First-principles data

Q: What does ωB97M-V without VV10//ωB97X-D3(BJ) give for gaseous ZnMe2(PH3) (name: dimethyl(phosphine)zinc) (remark: not checked against measurements)?
A: The average static electronic dipole polarizability is 12.6 Å^3.

Q: What does B3LYP-D4/C-PCM give for the aqueous cleavage of the Si-N bond of Si(OH)3-NH2 (a cluster model of silicon nitride) by acid hydrolysis with H3O⁺ (1 further explicit water, etchant at 1 mol/L, associative path) (remark: this method missed its lab check; with so few waters the separated reactants lie too high, so the etchant seems too reactive; ωB97M-V's Si-N barriers are far below those from measured etch rates)?
A: The Gibbs free energy increase at 25 °C between the two points that define the ωB97M-V barrier is 29.0 kJ/mol.